Computed values

## crystalline TaZrC$_{2}$/amorphous alumina gate stack, with 7 interfacial O atoms per nm²
r²SCAN with HSE06 band edges results
remark: a learned potential made the glass; doubtful
Schottky barrier Φ$_{p}$: 3.771 eV

## P-3m1 TiSe2(0001) on Fm-3m PbF2(111)
r²SCAN+rVV10 with HSE06 band edges results
remark: this method failed a lab check: a barrier's change between two metals on one substrate
Schottky barrier Φ$_{p}$: 1.86 eV

## largely disordered AlIr/amorphous hafnium oxide gate stack, with 7 interfacial O atoms per nm²
r²SCAN with HSE06 band edges results
remark: a learned potential made the glass; doubtful
Schottky barrier Φ$_{p}$: 3.356 eV

## Ir$_{3}$Co/amorphous hafnium oxide gate stack
r²SCAN with HSE06 band edges results
remark: a learned potential made the glass; doubtful
Schottky barrier Φ$_{p}$: 3.183 eV

## crystalline Zr$_{3}$TiN$_{4}$/amorphous zirconia gate stack, with 7 interfacial O atoms per nm²
r²SCAN with HSE06 band edges results
remark: a learned potential made the glass; doubtful
Schottky barrier Φ$_{p}$: 3.451 eV

## crystalline HfVN$_{2}$/amorphous zirconia gate stack, with 7 interfacial O atoms per nm²
r²SCAN with HSE06 band edges results
remark: a learned potential made the glass; doubtful
Schottky barrier Φ$_{p}$: 3.192 eV

## Fm-3m Pb(110) on I23 Bi12GeO20(110)
r²SCAN+rVV10 with HSE06 band edges results
remark: this method failed a lab check: a barrier's change between two metals on one substrate
Schottky barrier Φ$_{p}$: 2.59 eV

## Zr$_{3}$Ga/amorphous zirconia gate stack
r²SCAN with HSE06 band edges results
remark: a learned potential made the glass; doubtful
Schottky barrier Φ$_{p}$: 4.088 eV

## amorphous La0.9B0.1O1.5 on GaN
r²SCAN with hybrid band edges results
remark: a learned potential made the glass
hole tunneling barrier: 0.414 eV

## amorphous Ta0.6Mg0.4O1.9 on GaN
r²SCAN with hybrid band edges results
remark: a learned potential made the glass
hole tunneling barrier: 1.271 eV

## largely disordered BeTi/amorphous zirconia gate stack, with 7 interfacial O atoms per nm²
r²SCAN with HSE06 band edges results
remark: a learned potential made the glass; doubtful
Schottky barrier Φ$_{p}$: 4.235 eV

## amorphous Ti$_{0.6}$B$_{0.4}$O$_{1.8}$/gallium nitride interface
r²SCAN with hybrid band edges results
remark: a learned potential made the glass
hole tunneling barrier: 1.204 eV

## amorphous InLuO$_{3}$/gallium nitride interface
r²SCAN with hybrid band edges results
remark: a learned potential made the glass
hole tunneling barrier: 1.209 eV

## amorphous Y$_{0.7}$Ti$_{0.3}$O$_{1.41}$N$_{0.16}$/gallium nitride interface
r²SCAN with hybrid band edges results
remark: a learned potential made the glass
hole tunneling barrier: 0.544 eV

## amorphous germanium nitride/gallium nitride (0001) interface
r²SCAN with dielectric-dependent hybrid r²SCAN band edges results
remark: doubtful; this method missed its lab check
hole tunneling barrier: -0.49 eV

## I4/mcm Hf2Si(101) on Pnma BiF3(010)
r²SCAN+rVV10 with HSE06 band edges results
remark: this method failed a lab check: a barrier's change between two metals on one substrate
Schottky barrier Φ$_{p}$: 3.71 eV